Zr5RuRh2 (Pbam) / DFT-r2SCAN / volume per atom 19 A^3/atom
Ba2Ca3Al5Si5 (P-6m2) / DFT-r2SCAN / volume per atom 24 A^3/atom
Sr4Au5Ge3 (Cm) / DFT-r2SCAN / volume per atom 24 A^3/atom
Ba6Y2Co4O15 (P2/c) / r²SCAN+U / volume per atom 16 A^3/atom